- BH2 on the (10-15) surface of ruthenium: rev-vdW-DF2 minimum adsorbate–surface B–Ru distance 2.15 Å, minimum adsorbate–surface H–Ru distance 1.89 Å, maximum B-H bond length within the adsorbate 1.35 Å